Calculated properties

MACE-MPA-0 (machine-learned potential) run on NaLiPd3O4 (Imm2) (remark: doubtful: the cell and its end members may not have kept one structure) finished: mixing enthalpy with respect to Immm Na2Pd3O4 and Immm Li2Pd3O4 = 7.006 meV/atom